Simulation summary

When Sn4S3O3 (space group Cm) is calculated with r²SCAN+rVV10, the conduction-band effective mass is 0.53 m_e.